Simulation summary

| compound | symmetry | case | functional | result |
|---|---|---|---|---|
| Al4P2AsSb | Amm2 | +0.75% biaxial strain parallel to (001) | HSE12 | calculated min. direct gap 1.496 eV |
| Ti5Al2 | C2/m | - | r2SCAN | lattice constant a 9.376 Å; b-axis length 3.872 Å; unit-cell edge length c 6.435 Å; ρ_calc 4.197 g/cm^3; average nearest-neighbor distance 2.797 Å; conventional unit cell angle β 96.47 degrees |